Crystal; Symmetry; Theory; Formation energy [eV/atom]
SnPd8V2; C2/m; DFT-r2SCAN; -0.3
AgYS2; Imma; DFT-r2SCAN; -1.5
Ca6As2PBr3; C2/m; r2SCAN+rVV10; -1.8
Ni5Co2Fe2; C2/m; DFT-r2SCAN; 0.0
OsNiLa2O6; R-3; r2SCAN+U; -2.5
KAg2; P63/mmc; DFT-r2SCAN; 0.0
In6MgY5; Immm; DFT-r2SCAN; -0.5
Cd3Ba4Li2P6; Cmcm; r2SCAN+rVV10; -1.0
Sn4IrNiCa2; Amm2; DFT-r2SCAN; -0.5
CuPt2Rh; R-3m; DFT-r2SCAN; -0.1
PdCu2F8; C2/m; r2SCAN+U+rVV10; -1.6
PtICl3; C2/m; r2SCAN+rVV10; -0.6
Sn4Co4La3; I-43m; DFT-r2SCAN; -0.4
MoCr22C6; Fm-3m; DFT-r2SCAN; 0.1
CoCaNa2O4; I-4; r2SCAN+U; -1.8
MgMn4O8; Pc; r2SCAN+U; -2.1
YbK3At6; C2; r2SCAN+rVV10; -1.3
CuCr2O7·2H2O; P2_1/c; r2SCAN+U+rVV10; -1.3
Cu3Sc3Ge2Si; P-62m; DFT-r2SCAN; -0.7
InSrNaI4; Imma; r2SCAN+rVV10; -1.3
GdClF2; Cmcm; DFT-r2SCAN; -3.8
MnAgTl2Cl5; Cmc2_1; r2SCAN+U+rVV10; -1.2
RhYP; P2_13; DFT-r2SCAN; -1.4
LaRuRhP2; I-4m2; DFT-r2SCAN; -1.2